First-principles data

Within HSE06, C substituting for P in ZrP2S6 (P42/m) (1 in 8) is found to have a calculated largest gap near E$_{F}$ of 2.299 eV and a calculated gap between the highest occupied and lowest unoccupied levels of 0.000 eV. monoclinic Nb$_{3}$Ta$_{5}$N$_{12}$ (Pm, monoclinic) was studied in r²SCAN+SOC (remark: doubtful: the cells may differ in a second way, such as a distortion that only some of them made, so their differences needn't come from the stated change), where its near-Fermi-level density of states (DOS, window half-width ≈ 0.4 eV) equals 0.236 states/eV per atom.